## NbC (F-43m), (110) surface, 3.4 Å film
revPBE results
remark: doubtful: it includes the strain energy of another functional's geometry
surface energy σ: 1.93 J/m^2
experiment: NbC (Fm-3m): mean surface energy = 2.35 J/m²

## delafossite CuLaO$_{2}$ (R$\bar{3}$m), (11$\bar{2}$0)-oriented surface, film thickness 9.5 Å
GGA-PBE results
remark: doubtful: it includes the strain energy of another functional's geometry
surface energy σ: 0.72 J/m^2

## B4 MgSe, (10$\bar{1}$0)-oriented surface, film thickness 18.3 Å
PET-MAD-S 1.6 (machine-learned potential) results
surface energy σ: 0.50 J/m^2

## CuPt-ordered Ga$_{0.5}$Al$_{0.5}$As, (11$\bar{2}$0)-oriented surface, film thickness 8.1 Å
GGA-PBE results
surface energy σ: 0.63 J/m^2

## Mo$_{2}$W$_{2}$NbTa (Amm2), (010)-oriented surface, film thickness 9.0 Å
LDA results
remark: doubtful: it includes the strain energy of another functional's geometry
surface energy σ: 3.15 J/m^2

## BiLi$_{3}$ (P6$_{3}$/mmc), (0001)-oriented surface, film thickness 16.9 Å
PET-MAD-S 1.6 (machine-learned potential) results
surface energy σ: 0.39 J/m^2

## ZnNiCaP$_{2}$ (I$\bar{4}$m2), (100)-oriented surface, film thickness 3.9 Å
PET-OMat-S (machine-learned potential) results
surface energy σ: 0.65 J/m^2

## Ga$_{2}$Li$_{2}$Se$_{3}$S (Cm), (010)-oriented surface, film thickness 7.9 Å
GGA-PBEsol results
surface energy σ: 0.22 J/m^2

## ordered W$_{0.8}$Mo$_{0.2}$ (Fmmm), (010)-oriented surface, film thickness 9.0 Å
GGA-PBE results
surface energy σ: 3.19 J/m^2

## ordered CdS$_{0.25}$Se$_{0.75}$ (Cm), (010)-oriented surface, film thickness 10.6 Å
revPBE+D3(BJ) results
remark: doubtful: it includes the strain energy of another functional's geometry
surface energy σ: 0.58 J/m^2

## Mn2Fe2Co (C2/m), (100) surface, 11.5 Å film
PET-OMat-S (machine-learned potential) results
surface energy σ: 2.70 J/m^2

## LaSi$_{2}$TaO$_{8}$ (I$\bar{4}$m2), (100)-oriented surface, film thickness 10.4 Å
MACE-MPA-0 (machine-learned potential) results
surface energy σ: 0.44 J/m^2